PbBiFeSe4 (Imm2) was studied in r²SCAN linear response, mean field, where its mean-field Néel temperature by linear response equals 1063 K. Within r²SCAN+U linear response, FeOsO4 (I41md) (transition: Néel) is found to have a mean-field Néel temperature by linear response of 751 K. CsCuF3 (I4/mcm) (transition: Néel) was studied in PBE+U linear response, mean field, where its mean-field Néel temperature by linear response equals 243 K. Within r²SCAN linear response, mean field, K2RhF4 (I4/mmm) is found to have a mean-field Néel temperature by linear response of 139 K. Within r²SCAN linear response, mean field, MnFeVTe3 (R3m) (transition: Néel) is found to have a mean-field Néel temperature by linear response of 305 K. Within r²SCAN linear response, mean field, β-titanium trichloride (P63/mcm) (transition: Néel) is found to have a mean-field Néel temperature by linear response of 749 K. Sr2Co2O5 (Pmmm) was studied in r²SCAN linear response, mean field, where its mean-field Néel temperature by linear response equals 1204 K. CsYCoS3 (Cmcm) was studied in r²SCAN linear response, mean field, where its mean-field Néel temperature by linear response equals 149 K. K2CoPdF6 (P4/mmm) was studied in r²SCAN linear response, mean field, where its mean-field Néel temperature by linear response equals 875 K. AlV2O4 (I41md) (transition: Néel) was studied in r²SCAN linear response, where its mean-field Néel temperature by linear response equals 1074 K, its Curie-Weiss temperature by linear response equals -542 K, its magnon bandwidth by linear response equals 317 meV and its magnon speed by linear response equals 60.8 km/s. CsFeO2 (P212121) (transition: Néel) was studied in r²SCAN linear response, mean field, where its mean-field Néel temperature by linear response equals 1652 K. SrFe2O3Cl2 (Immm) was studied in r²SCAN linear response, mean field, where its mean-field Néel temperature by linear response equals 1003 K. ThTc2O6 (R32) was studied in r²SCAN linear response, mean field, where its mean-field Néel temperature by linear response equals 1071 K. Within r²SCAN linear response, mean field, CsYMnSe3 (Cmcm) is found to have a mean-field Néel temperature by linear response of 221 K. Tl2NiPdF6 (P4/mmm) (transition: Néel) was studied in r²SCAN linear response, mean field, where its mean-field Néel temperature by linear response equals 823 K. Within r²SCAN linear response, mean field, KCoFe3O7 (P3) is found to have a mean-field Néel temperature by linear response of 1686 K. YbCrAs (P4/nmm) was studied in r²SCAN linear response, mean field, where its mean-field Néel temperature by linear response equals 1779 K. CoRh2Se4 (Fd-3m) was studied in r²SCAN linear response, mean field, where its mean-field Néel temperature by linear response equals 366 K. Within r²SCAN linear response, mean field, SrYFeO4 (Pmma) is found to have a mean-field Néel temperature by linear response of 1167 K. Within r²SCAN linear response, mean field, Nd2CrO4 (I4/mmm) is found to have a mean-field Néel temperature by linear response of 448 K. Within r²SCAN linear response, mean field, V3O4 (I41md) (transition: Néel) is found to have a mean-field Néel temperature by linear response of 745 K. Within PBE linear response, mean field, Rb3CrI5Cl (Amm2) (transition: Néel) is found to have a mean-field Néel temperature by linear response of 39 K. Within r²SCAN linear response, LiTl2FeCl6 (P4/mbm) (transition: Néel) is found to have a mean-field Néel temperature by linear response of 509 K, a Curie-Weiss temperature by linear response of -496 K, a magnon bandwidth by linear response of 58 meV and a magnon speed by linear response of 29.9 km/s. manganese(II) chloride (P42/mnm) (transition: Néel) was studied in r²SCAN linear response, mean field, where its mean-field Néel temperature by linear response equals 190 K. Mn5Ge3N8 (P1) (transition: Néel) was studied in r²SCAN linear response, where its mean-field Néel temperature by linear response equals 754 K, its Curie-Weiss temperature by linear response equals -895 K, its magnon bandwidth by linear response equals 106 meV and its magnon speed by linear response equals 28.9 km/s. cubic perovskite NaOsO3 was studied in r²SCAN linear response, mean field, where its mean-field Néel temperature by linear response equals 975 K. Cs2MnPdCl6 (R-3m) (transition: Néel) was studied in r²SCAN linear response, mean field, where its mean-field Néel temperature by linear response equals 826 K. Within r²SCAN linear response, mean field, LiCu3Ru2O6 (C2/m) is found to have a mean-field Néel temperature by linear response of 392 K. Mn6Ru2Cu (I4/mmm) (transition: Néel) was studied in PBE linear response, mean field, where its mean-field Néel temperature by linear response equals 1038 K. Within r²SCAN linear response, mean field, PbNiPdF6 (P21) (transition: Néel) is found to have a mean-field Néel temperature by linear response of 526 K. perovskite potassium nickel trifluoride (transition: Néel) was studied in r²SCAN+U linear response, where its mean-field Néel temperature by linear response equals 273 K, its Curie-Weiss temperature by linear response equals -282 K, its magnon bandwidth by linear response equals 73 meV and its magnon speed by linear response equals 25.8 km/s. Experiment gives it a Curie-Weiss temperature of -851 K (fit above 650 K). Ba2Ag2NiO2S2 (I4/mmm) was studied in r²SCAN linear response, mean field, where its mean-field Néel temperature by linear response equals 321 K.